First-principles data

1. monoclinic zirconium(IV) oxide, N at an interstitial site, N↑ − N↓ equivalent to 1 μB at q = +4 and 0 μB at q = +3, higher-lying local minimum at q = +4: hybrid DFT (HSE06) (remark: one charge is never the lowest (negative U); such values missed their lab check) effective phonon energy (charge +4, along the +4/+3 configuration coordinate) 32 meV, relaxation energy (charge +3, from the geometry of charge +4) 1.28 eV, Huang Rhys factor (charge +3, from the geometry of charge +4) 31, effective phonon energy (charge +3, along the +4/+3 configuration coordinate) 37 meV, emission width at 0 K (electron capture at charge +4) 0.59 eV
2. amorphous Al2O3 (7.2 OH/nm²), etch step *Al + *OH + HI(g) → *Al-I + H2O(g) (HI turning OH into H2O), surface area of 1.11 nm² per cell: r²SCAN+rVV10 (remark: not checked against measurements; one patch of a glass that a learned potential made; other bonds change too; the surface is metastable, as it has a lower form) reaction energy (from the separated reactants to the separated products) -0.09 eV, reaction energy (from the separated reactants to the adsorbed products, before desorption) -0.74 eV
3. non-crystalline In-Zn oxide of metal composition In:Zn = 2:1, H atom (neighbours Zn at 1.73 Å (which has 4 O), In at 1.83 Å (4 O); nearest O at 2.24 and 2.63 Å) at an O vacancy with one H 2.6 Å away (charge 0; as H on metal; the missing O was bonded to 3 In and 1 Zn; the metals nearest to the vacant site are In at 1.8 Å, Zn at 1.9 Å, In at 2.2 Å, In at 2.7 Å and In at 3.4 Å): DFT (r2SCAN) (remark: not checked against measurements; a learned potential made the glass; the structure isn't a minimum in HSE06; it may ionize in a larger cell; this form is never the stable one in HSE06) isotropic ¹H hyperfine coupling 53 MHz, principal ¹H hyperfine value (smallest in size) 51.9 MHz, principal ¹H hyperfine value (middle in size) 52.2 MHz, principal ¹H hyperfine value (largest in size) 55.0 MHz
4. non-crystalline In-Ga oxide of metal composition In:Ga = 1:5, O atom (bonded to 1 In and 2 Ga; 3.06 Å from the defect) at an O vacancy holding two H (charge +2; as one H on metal and a hydroxyl; the missing O was bonded to 3 Ga; nearest metals Ga at 1.8 Å, Ga at 2.1 Å, Ga at 2.1 Å, Ga at 3.1 Å and Ga at 3.6 Å): DFT (r2SCAN) (remark: such values missed their lab check; a learned potential made the glass) quadrupole coupling C_Q of ¹⁷O 5.45 MHz, field-gradient asymmetry η 0.31
5. HfF4(100) plus one HfF4 unit, reaction Hf* + F* + Ga(NMe2)3(g) → Hf(NMe2)* + GaF(NMe2)2(g) at the added Hf atom (originally bonded to 6 F), surface area of 1.52 nm² per cell: rev-vdW-DF2//r²SCAN+rVV10 (remark: not checked against measurements) reaction energy of the ligand's uptake 0.07 eV
6. B3-type ZnO with Co at 16.7% cation-site occupancy, cell and ions relaxed to zero stress, single Zn40Co8O48 SQS cell: DFT (r2SCAN) (remark: not checked against measurements; a structure has almost no gap, so the k-mesh may be too coarse; an electronic state is unsure) energy relative to the wurtzite phase 15.8 meV per formula unit
7. cubic W (wolfram) in Im-3m, vacancy-mediated Be diffusion, substitutional on the W site, paired with V_W: DFT (r2SCAN) (remark: this method missed its lab check on differences between solutes) activation energy of diffusion with equilibrium vacancies 5.41 eV, activation energy of diffusion at a fixed vacancy concentration 1.80 eV
8. Zn2SiO4 glass, reaction Zn-O + CH3OH → Zn-OCH3 + H-O of one molecule with one Zn-O bond, at one representative 1.97 Å Zn–O bond, attacked Zn coordinated by 4 O, leaving O by 1 Si and 2 Zn at 117° and 130° to that bond: PBE0-D3(BJ) on r²SCAN+rVV10 geometries (remark: a learned potential made the glass) computed gap of the cell at Γ (before the molecule comes) 4.85 eV, computed gap of the cell at Γ (with the molecule beside it, before it reacts) 4.78 eV, computed gap of the cell at Γ (in the product) 4.65 eV
9. Hf_Ta defect at a depth of 3.7 Å in N-terminated ε-TaN(10-11): RPBE on rescaled rev-vdW-DF2 geometries (remark: the same calculation in rev-vdW-DF2 missed its lab check on pure metals) substitution energy (Hf taken from solid Hf, Ta returned to solid Ta) -1.21 eV
10. rutile germanium(IV) oxide, Pd at an interstitial site: DFT (r2SCAN) (remark: the spin is unsure; a lower state may be missing) local moment on the Pd atom (charge +1, in its PAW sphere) 0.64 μB
11. adsorbed SiH3SiH2 on Si-terminated Mo3Si(110) carrying 5.9 pre-adsorbed O per nm², in-plane cell area 1.35 nm²: rev-vdW-DF2 (remark: the layer rearranges into a higher form than its reference, and a lower one may exist; an adsorbate has partly split) shortest bond from adsorbate Si to surface Si 2.32 Å, shortest bond from adsorbate Si to surface Mo 2.49 Å, shortest bond from adsorbate H to surface Mo 1.82 Å, longest Si-H bond length within the adsorbate 1.74 Å, Si-Si bond length within the adsorbate 2.67 Å
12. the gas-phase ion-pair formation e⁻ + Cr(CO)4(PMe3) → Cr(CO)3(PMe3)⁻ + CO⁺ + e⁻: B2GP-PLYP-D3(BJ)//ωB97X-D3(BJ) (remark: not checked against measurements; a ground state's spin is unsure; spin-contaminated) thermochemical threshold energy at 0 K 15.26 eV
13. zinc blende AlN co-doped with 16.7% Li and 16.7% P on the cation sites, cell and ions relaxed to zero stress, single Al32Li8P8N48 SQS cell: HSE06 on r²SCAN+rVV10 geometries (remark: not checked against measurements) energy relative to the wurtzite phase -45.0 meV per formula unit
14. short-circuited Ag/KNbO3/Ag heterostructure (tetragonal P4mm film, all layers (001)-oriented), 17 cation planes thick, ending in NbO2, fcc Ag strained to fit the film, started as one domain, polarity named as it started: spin-polarized r²SCAN+rVV10 on geometries relaxed without spin (remark: the same calculation in HSE06 missed its lab check; the film split into two opposed domains, so its polarization and field are only means; sensitive to the k-mesh; carriers spilled into the film in r2SCAN+rVV10, so barriers and fields reflect a pinned band edge, not the interface; rough, as the potential in the film isn't linear) electron barrier (interface that the polarization points away from) -0.48 eV, electron barrier (interface that the polarization points toward) -0.41 eV, hole barrier (interface that the polarization points away from) 2.42 eV, hole barrier (interface that the polarization points toward) 2.36 eV
15. single P atom on a pristine freestanding 1H-WSe2 monolayer, at its landing site: r²SCAN+rVV10 harmonic wavenumber of the guest with the sheet held still (highest mode) 336 cm-1
16. monoclinic hafnium(IV) oxide in P2_1/c, W replacing Hf adjacent to Mg replacing Hf, charge -2, spin 1, about C1 symmetry, nucleus: O with 1 W at 1.96 Å, 1 Hf at 1.99 Å and 1 Mg at 2.17 Å, 1.96 Å from the atom with the most spin: hybrid DFT (HSE06) isotropic ¹⁷O hyperfine coupling a 0.56 MHz, axial ¹⁷O hyperfine coupling b (A∥ = a + 2b) -3.01 MHz, quadrupole coupling eQVzz/h of ¹⁷O -2.72 MHz, field-gradient asymmetry η 0.54, net spin on the atom (in its Voronoi cell) 0.067 electrons, net p spin on the atom (in its PAW sphere) 0.018 electrons
17. InGaZnO4 quenched into the amorphous state at 3 K ps⁻¹, O atom (bonded to 1 Ga and 3 Zn; 2.70 Å from the defect) at an O vacancy holding one H (charge -1; as H on metal; the missing O was bonded to 2 In and 2 Zn; nearest metals In at 1.7 Å, Zn at 1.9 Å, In at 2.1 Å, Zn at 2.4 Å and Ga at 3.4 Å): DFT (r2SCAN) (remark: not checked against measurements; a learned potential made the glass; it may ionize in a larger cell; metals trap two of the electrons, and in HSE06 such forms are almost never as stable as charge +1; without the cell's charged background, about 0.2 eV higher per unit of positive charge; with the core hole its sign may differ) initial-state O 1s binding-energy shift (relative to its element's mean in the defect-free film) -0.28 eV, initial-state O 1s binding-energy shift (relative to the same atom without the defect) 0.34 eV
18. H2O* → OH* + H* on Ru(10-15) with 2.4 Me-amd per nm², 1.69 nm² cell, Me-amd: N,N'-dimethylacetamidinate: optB88-vdW//rev-vdW-DF2 (remark: not checked against measurements) reaction energy (each species adsorbed separately) -0.64 eV
19. cubic Al (aluminium) in Fm-3m, kink in the A-type step on the (111) surface, unreconstructed, from vicinal (659), kink spacing 9.9 Å, terrace width 9.4 Å, averaged over Al atoms with coordination number 9 (cutoff 3.41 Å): DFT (PBEsol) outward displacement from the bulk site (normal to the vicinal surface) 0.01 Å, mean change in its bond lengths from the bulk -0.4 %
20. second transition state in the aqueous cleavage of the Si-C bond of Si(OH)3-C6H5 (a cluster model of a low-k film, as made or after a plasma) by F⁻, 3 further explicit waters, etchant at 1 mol/L, associative path; at this point: Si-C breaks and 2 H transfers: B3LYP-D4/C-PCM Si-C distance (bond to the leaving group) 2.653 Å, magnitude of the imaginary frequency 316 cm-1
21. wurtzite ZnO in P63mc, Na on Zn's site next to S on O's site, charge +1, C1 symmetry, local vibrational mode: the 2nd highest of 3 found about its light atoms, in a phonon gap: PBEsol at r²SCAN's lattice (remark: its lab check passed, but had no case like this) harmonic wavenumber 311 cm-1
22. 4H-carborundum, Sc replacing Si adjacent to O replacing C, hexagonal C site plus cubic (k) Si site, M(q = 0) = 1 μ_B, M(q = -1) = 0 μ_B: hybrid DFT (HSE06) (remark: such barriers missed their lab check, and real ones can be far lower) classical capture barrier from the configuration-coordinate curves (electron capture at charge 0) 0.00 eV, Marcus capture barrier (electron capture at charge 0) 0.00 eV, classical capture barrier from the configuration-coordinate curves (hole capture at charge -1) 2.02 eV, Marcus capture barrier (hole capture at charge -1) 1.71 eV
23. the gas-phase ligand exchange AlHF2 + AlH3 → AlH2F + AlH2F: PBE0-D3(BJ)//ωB97X-D3(BJ) (remark: not checked against measurements) reaction enthalpy at 298 K -2.9 kJ/mol
24. amorphous 3:1:2 indium-gallium-zinc oxide, Zn atom (bonded to 3 O; to 4 O without the defect; 2.76 Å from the defect) at an O vacancy holding two H (charge 0; as two H on metals; the missing O was bonded to 2 In, 1 Ga and 1 Zn; nearest metals In at 2.0 Å, In at 2.2 Å, Ga at 2.3 Å, Zn at 2.8 Å and Ga at 3.3 Å): DFT (r2SCAN) (remark: not checked against measurements; a learned potential made the glass; includes a lasting rearrangement of the glass; with the core hole its sign may differ) initial-state Zn 1s binding-energy shift (relative to its element's mean in the defect-free film) 0.72 eV, initial-state Zn 1s binding-energy shift (relative to the same atom without the defect) 0.65 eV
25. bixbyite scandium sesquioxide, missing Sc atom, at the Sc site with 6 O neighbors (average distance 2.12 Å), spin moment 1 μB in the -2 charge state and 0 μB in the -3 charge state: DFT (r2SCAN) (remark: one charge is never the lowest (negative U); from an extrapolated curve; such barriers missed their lab check, and real ones can be far lower) Marcus capture barrier (electron capture at charge -2) 2.23 eV, classical capture barrier from the configuration-coordinate curves (hole capture at charge -3) 0.00 eV, Marcus capture barrier (hole capture at charge -3) 0.00 eV
26. non-crystalline Ga-Zn oxide of metal composition Ga:Zn = 2:1, 96 O atoms, defect-free, melt-quenched sample 6: HSE06 on r²SCAN geometries (remark: such values missed their lab check; a learned potential made the glass) mean size of the quadrupole coupling C_Q of ¹⁷O (over all) 4.97 MHz, mean size of the quadrupole coupling C_Q of ¹⁷O (over the 80 bonded to 3 metals) 5.34 MHz, mean size of the quadrupole coupling C_Q of ¹⁷O (over the 14 bonded to 4 metals) 2.90 MHz
27. non-crystalline In-Ga oxide of metal composition In:Ga = 1:2, O atom (bonded to 1 In and 2 Ga; 2.97 Å from the defect) at an O vacancy holding two H (charge 0; as two H on metals; the missing O was bonded to 3 Ga; nearest metals Ga at 1.9 Å, Ga at 2.3 Å, Ga at 2.7 Å, Ga at 3.0 Å and Ga at 3.3 Å): DFT (r2SCAN) (remark: such values missed their lab check; a learned potential made the glass; includes a lasting rearrangement of the glass) quadrupole coupling C_Q of ¹⁷O 4.07 MHz, field-gradient asymmetry η 0.20
28. surface obtained by adding 8.7 Cl atoms per nm² to the bare (110) face of NiAl, recoil ejection of Cl from the surface, kick along the outward normal to the Cl atom, which has 1 Cl-Ni and 2 Cl-Al bonds to the surface and is outermost, 0.92 nm² cell at 0 K: DFT (r2SCAN) (remark: not checked against measurements) frozen-atom removal energy (to take neutral Cl far away with every atom frozen) 3.59 eV
29. beta-trisilicon tetranitride in P6_3/m, Ti replacing Si adjacent to a Si-on-N antisite defect, charge +2, spin 3/2, on the N site with 3 Si at a mean 1.74 Å, about Cs symmetry, nucleus: Ti with 5 N at 2.34 to 2.75 Å and 3 Si at 2.56 to 2.66 Å, part of the defect and with the most spin: r²SCAN on HSE06 geometries (remark: the ground state is unsure) net spin on the atom (in its Voronoi cell) 2.133 electrons
30. hexagonal gallium mononitride, missing N atom adjacent to Mg replacing Ga, total magnetic moment 1 μB for q = +1 and 0 μB for q = 0: HSE06 + one-dimensional multiphonon theory (remark: one charge is never the lowest (negative U); other routes probably dominate; such values missed their lab check badly, and real capture can be far faster) direct multiphonon capture cross-section at 300 K (electron capture at charge +1) 3.2e-19 cm², direct multiphonon capture cross-section at 150 K (electron capture at charge +1) 1.3e-20 cm², direct multiphonon capture cross-section at 450 K (electron capture at charge +1) 4.3e-18 cm², direct multiphonon capture coefficient at 300 K (electron capture at charge +1) 8.5e-12 cm³/s, activation energy of the capture cross-section near 300 K (electron capture at charge +1) 0.16 eV
31. interstitial O near the interface of SiO2 on Si0.75Ge0.25(110) strained to Si, 1.8 Å into the Si0.75Ge0.25 from interface 1, bonded to 2 Si at charge 0, bonded to 2 Si at charge -2: hybrid DFT (HSE06) (remark: one site in one model) net spin moment (charge state -2) 0.00 μB, length of the O atom's shortest bond, to Si (charge state -2) 1.641 Å, intrinsic atomic orbital (IAO) charge of the O atom (charge state -2) -0.94 e
32. diffusion of the pair of substitutional Ag and a vacancy on Al sites along the Σ3 (112)[1-10] symmetric tilt grain boundary in CsCl-type IrAl: RPBE (remark: not checked against measurements; a path might leave an antisite behind) migration barrier (along [11-1]) 3.17 eV, migration barrier in the easiest direction minus the bulk's -0.23 eV, migration barrier in the easiest direction minus the bulk's, plus the segregation energy -0.54 eV